Calculated properties

Q: What does r2SCAN give for orthorhombic LaLuAg2Cu2Zn6 (space group Imm2, orthorhombic)?
A: The distance from Lu to its farthest first-shell neighbor is 2.997 angstrom.

Task: estimate the HSE06 result for LuTaO4 (space group P2/c) (+0.8% uniaxial strain along [010]).
Answer: distance from Lu to its farthest first-shell neighbor 3.023 angstrom and mean transverse strain ε_trans -0.138 %

Task: estimate the HSE06 result for monoclinic LuTaS4 (space group C2/c, monoclinic) (uniaxial strain ∥ [001]: +1.5%).
Answer: distance from Lu to its farthest first-shell neighbor 2.859 angstrom and mean transverse strain ε_trans -0.460 %

Task: estimate the r2SCAN result for perovskite lanthanum lutetium oxide.
Answer: distance from Lu to its farthest first-shell neighbor 2.227 angstrom